{"compound": "AlAsGa4Sb4", "space_group": "Imm2", "system": "neutral antisite Al on the Ga sublattice (site 3 of 4), simulation box of 50 atoms", "method": "HSE06 hybrid DFT", "calculated maximum gap around the Fermi energy [eV]": 0.973, "calculated occupied-unoccupied gap [eV]": 0.973}
{"compound": "Mg4Zn4S5Se3", "space_group": "P3m1", "system": "neutral Se vacancy (site 3 of 3), 48-atom cell", "method": "rev-vdW-DF2", "calculated maximum gap around the Fermi energy [eV]": 1.551, "calculated occupied-unoccupied gap [eV]": 1.551}